DFT results

orthorhombic ZnHg3Se4 in Amm2, +1% biaxial strain in the (100) plane by r2SCAN meta-GGA => distance from Hg to its farthest first-shell neighbor 2.701 Å, strain perpendicular to the (100) plane -0.978 %
HgCN2 in P21/c, -0.5% biaxial strain in the (001) plane by r²SCAN+rVV10 => distance from Hg to its farthest first-shell neighbor 2.115 Å